| formula | space group | system | method | lattice component of thermal conductivity (κl) [W/m-K] | isotopically pure lattice thermal conductivity [W/m-K] | polycrystalline lattice thermal conductivity (100 nm grain size) [W/m-K] | lattice contribution to the thermal diffusivity [mm²/s] | constant-volume heat capacity [MJ/(m³ K)] | heat-capacity-weighted anharmonic linewidth-to-frequency ratio in percent |
|---|---|---|---|---|---|---|---|---|---|
| ZnRh2Te4 | Fd-3m | at 600 K | r2SCAN+rVV10 | 4.8 | 4.8 | 2.7 | 2.9 | 1.65 | 1.4 |